Computed values

In2BiSbSe4Te2 (Cm) was studied in r²SCAN+D3(BJ), where its mean Sb–neighbor distance (6 nearest neighbors) equals 3.000 angstrom and its mean Bi–neighbor distance (6 nearest neighbors) equals 3.029 angstrom.